When Ba2FeBiO6 (space group Fm-3m) is calculated with MACE-MPA-0 (machine-learned potential) (remark: not the ground state), the volume per atom is 14.8 Å³/atom. We ran vdW-DF-C09 on GaVO4 (space group I41/amd) (remark: doubtful: it includes the strain energy of another functional's geometry) and found that its formation enthalpy is -2.28 eV atom⁻¹. We ran LDA on TiVO4 (space group C2/m) (remark: doubtful: the gap is so narrow that the bands may be crossed or inverted) and found that its calculated bandgap is 0.05 eV. When Mg2AuAlTe4 (space group I-42m) is calculated with GGA-PBEsol, the directionally averaged hole effective mass (harmonic mean) is 0.319 m0, the G_Hill is 14.38 GPa, the Hill-averaged Young's modulus is 39.01 GPa, the elastic tensor component C11 is 57.35 GPa and the elastic tensor component C12 is 39.96 GPa. When Ce2Ru2Al2C (space group C2/m) is calculated with PET-OMat-S (machine-learned potential), the formation enthalpy is -0.44 eV atom⁻¹. We ran HSE on MnRuRhGa (space group R3m) and found that its calculated bandgap is 0.00 eV. We ran HSE on Sn3N4 (space group Pnma) and found that its electron band mass is 0.13 m0. When TiNb3S4Se4 (space group P3m1) is calculated with HSE06+D3(BJ), the formation enthalpy is -1.18 eV atom⁻¹. When C14H12F4At2N2 (space group P2_1/c) is calculated with HSE06+D3, the volume per atom is 12.2 Å³/atom. We ran r²SCAN on PtNi3Si2 (space group P-6m2) and found that its a is 3.998 Å, its c-axis length is 5.151 Å, its ρ is 9.950 g/cm^3, its mean nearest-neighbour distance is 2.351 Å, its shortest Pt nearest-neighbour distance is 2.308 Å and its maximum distance from Pt to its first-shell neighbors is 2.678 Å. We ran r2SCAN-L on TiTa2NbS8 (space group P2/m) (+5.4% shear strain between [100] and [001]) and found that its density of states N(E) averaged over approximately EF ± 0.4 eV is 0.497 states/eV per atom. We ran PET-OMat-S (machine-learned potential) on Sr2PI (space group R-3m) and found that its elastic tensor component C44 is 15.03 GPa, its Poisson's ratio (Voigt–Reuss–Hill average) is 0.241, its polycrystalline longitudinal elastic wave velocity vl is 3.559 km/s, its polycrystalline transverse sound velocity is 2.079 km/s and its θD from the mean sound velocity is 209.4 K.